cubic BAs in F-43m, substitutional silver impurity at the boron site / r²SCAN / Bader charge of the Ag atom (defect charge 0) -0.10 e / Bader charge of the Ag atom (defect charge -1) -0.14 e / Bader charge of the Ag atom (defect charge -2) -0.19 e